Computed values

rev-vdW-DF2 predicts that cyclo[C(CHO)CHCHCHCH] adsorbed on Ir(100) has a d(O_ads–Ir_surf), shortest of 2.09 Å, a d(C_ads–Ir_surf), shortest of 2.12 Å, an O–C bond distance in the adsorbate of 1.34 Å and a maximum C–C bond distance in the adsorbate of 1.50 Å.